Computed values

Calculations on Y4CdAuZn2 (Pmm2) with vdW-DF-C09 yield a DOS within ~0.2 eV of EF of 0.904 states/eV per atom.